When the reaction Si-C + HBr → Si-Br + H-C of one molecule with one Si-C bond in hydrogenated amorphous SiCN with 39 atomic percent hydrogen (simulated as Si36N22C28H54) (one representative site, d(Si–C) = 1.89 Å, attacked Si bound to 3 N + 1 C, leaving C to 2 H + 2 Si, ∠Si–C–X = 107°, 110°, 115°) is calculated with r²SCAN on r²SCAN+rVV10 geometries (remark: the same calculation in r2SCAN+rVV10 missed its lab check on reaction energies; the glass is a bond-switching model; the molecule splits at another bond first), the net reaction energy E_rxn (reference: molecule in vacuum and empty glass matrix, negative values favorable) is 1.04 eV.

When the reaction of the OH⁻ anion with SiH2(OH)–GeH3 (model compound for SiGe) that cleaves the Si–Ge linkage in water (3 extra explicit H2O, [etchant] = 1 M, associative pathway) is calculated with LC-ωPBE-D3(BJ)/SMD//B3LYP-D4 (remark: this method missed its lab check; in ωB97M-V/SMD it lies below a neighboring minimum, so is no barrier from that side), the free energy of the second transition state (Si–Ge bond breaking) relative to the isolated reactants at 25 °C is 20.7 kJ/mol.

When an O atom (bonded to C, and to 2 Mo of the surface) of intact adsorbed HCOOH on Mo(110) surface with a 1/2 ML (2×1) oxygen overlayer in threefold sites (surface concentration Γ = 0.89 nm⁻²) is calculated with r²SCAN ΔSCF on r²SCAN+rVV10 geometries (remark: at best metastable, as a reacted form is lower), the O 1s binding energy (referenced to the Fermi level, calibrated to one measured line) is 532.91 eV.

We ran a mean-field microkinetic model on r²SCAN+rVV10//rev-vdW-DF2 (worse than guessing on published processes) on thermal ALD of Ru on Ru(10-15) from Ru(C6H6)(chd), then H2O (doses: 10 Pa for 2 s then 100 Pa for 10 s, with 5 s purges, chd: 1,3-cyclohexadiene) (remark: this model missed its lab check; every site acts as a step edge in the model; the precursor already loosens a ligand as it lands; the model has no sink for the precursor's carbon, so any that stays limits growth; no sign that the precursor is stable) and found that its maximum ALD window temperature in a 50–400 °C scan is 350 °C.

When a surface Al atom (bonded to 4 O; 2.7 Å below the surface's top heavy atom) of amorphous Al2O3 with 7.2 F per nm² is calculated with r²SCAN+rVV10 (remark: one small patch, and a learned potential made the glass; the surface is metastable, as it has a lower form), the d_min(Al–O) is 1.76 Å and the max. Al-O bond distance is 1.82 Å.

We ran B2GP-PLYP-D3(BJ)//ωB97X-D3(BJ) on the gas-phase dissociative ionization e⁻ + AsH2(SMe) → AsH(SMe)⁺ + H + 2 e⁻ (remark: not checked against measurements) and found that its 0 K thermochemical limit for the reaction is 10.29 eV.

We ran transition-state theory on RPBE//r²SCAN+rVV10 on the reaction SiH4(g) → SiH3* + H* (dissociative adsorption) at the two atoms of one dimer (bare Si and bare Si) on adsorbate-free Si(001)-(2×1) strained biaxially by −3.0% in the surface plane (2.22 nm² slab cell) (remark: r2SCAN+rVV10 missed its lab check on barriers) and found that its log10(rate/s⁻¹) per free site from the gas at 1 Torr, 400 °C is -0.4, its log10(rate/s⁻¹) per free site from the gas at 1 Torr, 600 °C is 0.4, its log10(rate/s⁻¹) per free site from the gas at 1 Torr, 800 °C is 1.0 and its log10(rate/s⁻¹) per free site from the gas at 1 Torr, 1000 °C is 1.4.

We ran transition-state theory on RPBE//r²SCAN+rVV10 on the reaction SnCl4(g) + H* → SnCl3* + HCl(g) (exchange with a surface group; the two bonds swap partners) at a surface Ge atom on (110) face of germanium capped with hydrogen atoms (1.36 nm² slab cell) (remark: not checked against measurements) and found that its log10(rate/s⁻¹) per free site from the gas at 1 Torr, 300 °C is -16.2, its log10(rate/s⁻¹) per free site from the gas at 1 Torr, 400 °C is -13.4 and its log10(rate/s⁻¹) per free site from the gas at 1 Torr, 500 °C is -11.4.